| Compound | Symmetry | observed | Theory | Result |
|---|---|---|---|---|
| cubic TiO2 | No. 225 | TiO2 (phase not stated): shear modulus 111 GPa; TiO2 (rutile, P42/mnm): Young's modulus 290 GPa, Poisson's ratio 0.278 (single crystal, 298 K, Hill average from single-crystal constants, ultrasonic pulse) | DFT (PBEsol) | isotropic shear modulus μ (Hill approximation) 87.52 GPa; isotropic Young's modulus in the Voigt–Reuss–Hill (VRH) scheme 237.3 GPa; total energy with respect to the P3121 structure 131.0 meV/atom; ν_VRH 0.355 |
| CoRu2PtSi4 | No. 6 | - | SevenNet-0 (machine-learned potential) | isotropic shear modulus μ (Hill approximation) 57.53 GPa; isotropic Young's modulus in the Voigt–Reuss–Hill (VRH) scheme 157.0 GPa |